Calculated properties

Crystal & Space group & System & Theory & Result \\
\hline
La6Rh2CoAu & R3, #146 & V_{Rh}^× (next to 1 Au and 6 La), 30-site supercell & GGA-PBEsol & mean outward displacement of first-shell atoms from the defect site 0.036 angstrom; largest displacement of a host atom 0.092 angstrom \\
CoPtSe4 & P2/m, #10 & - & DFT-LDA & DOS near E_F (about ±0.2 eV) 0.331 states/eV per atom \\